DFT results

HfO2 [Pca21], N on O's site next to Sc on Hf's site, in its lowest form at each charge
functional: DD-r2SCAN
remark: the supercell may bias an open shell's anisotropy; not checked against measurements
strain derivative of the defect formation energy, dE_f/dε, for biaxial tension in the (001) plane, q = +1, EF at the VBM: -23 meV/%
dE_f/dε (uniaxial stress ∥ [100], tensile ε > 0, q = +1, EF = E_VBM): 30 meV/%

alpha-Al2O3, N_O–Zr_Al center, most stable configuration of each charge state
functional: r²SCAN
remark: the supercell may bias an open shell's anisotropy; not checked against measurements
strain derivative of the defect formation energy, dE_f/dε, for biaxial tension in the (001) plane, q = -1, EF at the VBM: -526 meV/%
dE_f/dε for uniaxial stress ∥ [100] (ε > 0 in tension, q = -1, EF = E_VBM, min. over orientations): -202 meV/%
maximum strain derivative of the defect formation energy over orientations, uniaxial tension along [100], charge state -1, Fermi level at the VBM: -158 meV/%

ordered Hf0.5Zr0.5O2 [Pc, monoclinic], Sc_Hf–W_Hf center, atomically ordered alloy, global-minimum geometry for each charge state q
functional: r²SCAN
remark: the supercell may bias an open shell's anisotropy; not checked against measurements
strain derivative of the defect formation energy, dE_f/dε, for biaxial tension in the (001) plane, q = -1, EF at the VBM: 41 meV/%
dE_f/dε (uniaxial stress ∥ [100], tensile ε > 0, q = -1, EF = E_VBM): 42 meV/%

alpha-quartz SiO2, Ge_Si–Cu_i center, most stable configuration of each charge state
functional: r²SCAN
remark: the supercell may bias an open shell's anisotropy; not checked against measurements
strain derivative of the defect formation energy, dE_f/dε, for biaxial tension in the (001) plane, q = +2, EF at the VBM: -36 meV/%
dE_f/dε for uniaxial stress ∥ [100] (ε > 0 in tension, q = +2, EF = E_VBM, min. over orientations): -47 meV/%
maximum strain derivative of the defect formation energy over orientations, uniaxial tension along [100], charge state +2, Fermi level at the VBM: 15 meV/%

fluorite CaF2, Na_Ca–Na_Ca center, most stable configuration of each charge state
functional: DD-r2SCAN
remark: the supercell may bias an open shell's anisotropy; not checked against measurements
lower bound over defect orientations of the formation energy change per unit tensile biaxial strain in the (001) plane, charge -1, Fermi level at VBM: -80 meV/%
maximum dE_f/dε over defect orientations for biaxial tensile strain in the (001) plane, q = -1, EF at the VBM: 1 meV/%
dE_f/dε for uniaxial stress ∥ [110] (ε > 0 in tension, q = -1, EF = E_VBM, min. over orientations): -23 meV/%
maximum strain derivative of the defect formation energy over orientations, uniaxial tension along [110], charge state -1, Fermi level at the VBM: 0 meV/%

MgO [Fm-3m, cubic], Li_Mg–Sc_Mg center, most stable configuration of each charge state
functional: DD-r2SCAN
remark: the supercell may bias an open shell's anisotropy; not checked against measurements
lower bound over defect orientations of the formation energy change per unit tensile biaxial strain in the (001) plane, charge +1, Fermi level at VBM: -91 meV/%
maximum dE_f/dε over defect orientations for biaxial tensile strain in the (001) plane, q = +1, EF at the VBM: -68 meV/%
dE_f/dε for uniaxial stress ∥ [110] (ε > 0 in tension, q = +1, EF = E_VBM, min. over orientations): -43 meV/%
maximum strain derivative of the defect formation energy over orientations, uniaxial tension along [110], charge state +1, Fermi level at the VBM: -27 meV/%

monoclinic ZrO2 [P21/c, monoclinic], N_O–Sr_Zr center, most stable configuration of each charge state
functional: r²SCAN
remark: the supercell may bias an open shell's anisotropy; not checked against measurements
strain derivative of the defect formation energy, dE_f/dε, for biaxial tension in the (001) plane, q = +2, EF at the VBM: -145 meV/%
dE_f/dε (uniaxial stress ∥ [100], tensile ε > 0, q = +2, EF = E_VBM): -66 meV/%

bixbyite Y2O3, Al_Y–N_O center, most stable configuration of each charge state
functional: HSE06
remark: the supercell may bias an open shell's anisotropy; not checked against measurements
lower bound over defect orientations of the formation energy change per unit tensile biaxial strain in the (001) plane, defect charge 0: 68 meV/%
maximum dE_f/dε over defect orientations for biaxial tensile strain in the (001) plane, charge state 0: 130 meV/%
minimum ∂E_form/∂ε over orientations, uniaxial tension along [110] with lateral relaxation, charge state 0: 14 meV/%
highest slope of formation energy vs. tensile strain among defect orientations, uniaxial stress along [110], charge 0: 69 meV/%

zircon-type HfSiO4, La_Hf–H_i center, most stable configuration of each charge state
functional: HSEsol
remark: the supercell may bias an open shell's anisotropy; not checked against measurements
strain derivative of the defect formation energy, dE_f/dε, for biaxial tension in the (001) plane, q = +2, EF at the VBM: -286 meV/%
dE_f/dε for uniaxial stress ∥ [100] (ε > 0 in tension, q = +2, EF = E_VBM, min. over orientations): -153 meV/%
maximum strain derivative of the defect formation energy over orientations, uniaxial tension along [100], charge state +2, Fermi level at the VBM: -117 meV/%

cassiterite (SnO2), Nb_Sn–Zn_Sn center, most stable configuration of each charge state
functional: HSE06
remark: the supercell may bias an open shell's anisotropy; not checked against measurements
strain derivative of the defect formation energy, dE_f/dε, for biaxial tension in the (001) plane, q = +1, EF at the VBM: -32 meV/%
dE_f/dε for uniaxial stress ∥ [100] (ε > 0 in tension, q = +1, EF = E_VBM, min. over orientations): -12 meV/%
maximum strain derivative of the defect formation energy over orientations, uniaxial tension along [100], charge state +1, Fermi level at the VBM: -1 meV/%